Calculated properties

[r²SCAN+U+rVV10] YFeF₆ (C2/m, no. 12): shortest Fe–F bond length = 1.91 Å, shortest Y–F bond length = 2.15 Å